Calculated properties

A Ga atom (bonded to 3 Cl, and to Rh of the surface) of intact adsorbed GaCl3 on bare Rh(111) (coverage 1.01 per nm²) was studied in r²SCAN on r²SCAN+rVV10 geometries (remark: at best metastable, as a reacted form is lower), where its Bader charge on Ga in the ground state equals 1.24 e, its net Bader charge of the core-ionized gallium atom, core-hole charge included equals 1.31 e and its extra electrons in the adsorbate's Bader volumes with the core hole relative to the ground state (overestimate of charge transfer) equals 0.87.

Within DD-PBE0 on HSE06 geometries, the Y-N pair (Y_{Zr}–N_{O}) in monoclinic zirconium dioxide (#14) (charge +3, spin 1/2, on the O site with 3 Zr at a mean 2.09 Å, about C1 symmetry, nucleus: Y with 6 O at 2.16 to 2.35 Å, part of the defect, 3.63 Å from the atom with the most spin) is found to have a spin density integrated over the atom's Voronoi cell of 0.001 electrons.

CH3OH* → CH3O* + H* on Ru(0001) at a DMBD precoverage of 1.3 nm⁻² (1.59 nm² cell, dmbd: 2,3-dimethylbutadiene) was studied in optB88-vdW//rev-vdW-DF2 (remark: the same calculation in rev-vdW-DF2 missed its lab check on clean surfaces' barriers), where its Ea from the adsorbed reactant equals 0.61 eV and its activation barrier for the back reaction starting from separately adsorbed products equals 1.11 eV.

[Cu(C4H5NO4)(H2O)2] in aqueous solution (square pyramidal, doublet, ligand bound by 1 amine N and 2 carboxyl O; ligand, in any protonation state: L-aspartate) was studied in B3LYP-D4/C-PCM with no outer waters, where its max. harmonic vib. freq. equals 3816 cm⁻¹.

Within HSE06 ΔSCF on r²SCAN geometries, the Hf-F pair (Hf_{Al}–F_{O}) in alpha-aluminum oxide (charge 0, atom: O with 2 Al at 1.77 to 1.79 Å and 1 Hf at 2.05 Å, 2.0 Å from the defect) (remark: such values missed their lab check) is found to have an O 1s BE shift vs. pristine crystal of -1.12 eV.

an extra Ni atom in amorphous SiO2 with one OH group per six Si (charge state +1, averaged over cells) was studied in HSE06 on r²SCAN geometries (remark: not checked against measurements; the glass is a bond-switching model), where its energy barrier to migrate 10 Å from the most stable site equals 0.98 eV.

Within LAK on r²SCAN geometries, a Zn atom (bonded to 4 O at 1.91 to 2.11 Å) in amorphous Ga-Zn oxide (Ga:Zn = 1:1) (defect-free, quenched sample 5) (remark: such values missed their lab check; a learned potential made the glass) is found to have a ⁶⁷Zn quadrupole coupling C_Q (eQV_zz/h) of 33.7 MHz.

A Si-on-Hf substitution in polar orthorhombic hafnia (#29) (total magnetic moment 1 μB for q = -1 and 0 μB for q = -2) was studied in DD-r²SCAN (remark: such barriers missed their lab check, and real ones can be far lower), where its electron capture barrier Eb (classical, CCD, initial charge state q = -1) equals 0.00 eV and its Marcus barrier for electron capture in charge state -1 equals 0.00 eV.

An In atom (bonded to 5 O; to 6 O without the defect; 2.24 Å from the defect) at an O vacancy holding one H (charge -1; as H on metal; the missing O was bonded to 4 In; nearest metals In at 1.7 Å, In at 2.3 Å, In at 2.4 Å, In at 2.7 Å and In at 3.2 Å) in amorphous In-Ga-O with In:Ga = 3:1 was studied in r2SCAN (remark: not checked against measurements; a learned potential made the glass; it may ionize in a larger cell; metals trap two of the electrons, and in HSE06 such forms are almost never as stable as charge +1; without the cell's charged background, about 0.2 eV higher per unit of positive charge; with the core hole its sign may differ), where its In 1s XPS binding energy shift (initial-state approximation) referenced to the mean of all In sites in the defect-free film equals -0.35 eV and its change in the atom's initial-state In 1s binding energy on introducing the defect equals 0.23 eV.

A Zn atom (bonded to 4 O; 2.35 Å from the defect) at an O vacancy holding two H (charge +2; as one H on metal and a hydroxyl; the missing O was bonded to 1 In and 3 Zn; nearest metals Zn at 1.9 Å, Zn at 2.0 Å, In at 2.2 Å, Zn at 2.2 Å and Zn at 2.8 Å) in amorphous In-Zn-O with In:Zn = 1:2 was studied in r2SCAN (remark: such values missed their lab check; a learned potential made the glass), where its ⁶⁷Zn quadrupole coupling C_Q (eQV_zz/h) equals 30.9 MHz and its asymmetry parameter η of the electric field gradient tensor equals 0.52.

Hf on Ga's site next to a vacancy of Ga in β-Ga2O3 (C2/m) (charge -1, spin 1/2, on the Ga site with 4 O at a mean 1.84 Å and the Ga site with 4 O at a mean 1.84 Å, about Cs symmetry, nucleus: O with 2 Ga at 1.98 to 1.99 Å, with the most spin) was studied in DD-PBE0 on HSE06 geometries (remark: this charge is never the stable one), where its ¹⁷O hyperfine coupling (Axx + Ayy + Azz)/3 equals -47.2 MHz, its anisotropic ¹⁷O hyperfine coupling constant b (A∥ = a + 2b) equals -136 MHz, its e²qQ/h for ¹⁷O equals -14.8 MHz and its spin density integrated over the atom's Voronoi cell equals 0.938 electrons.

The Be-As pair (Be_{Ga}–As_{N}) in wurtzite gallium nitride (#186) (charge +1, atom: N with 1 Be at 1.74 Å, 2 Ga at 2.02 Å and 1 As at 2.22 Å, 1.7 Å from the defect) was studied in r2SCAN, where its ground-state Bader charge of N equals -1.59 e and its Bader charge difference Δq of N (defective minus pristine crystal) equals 0.02 e.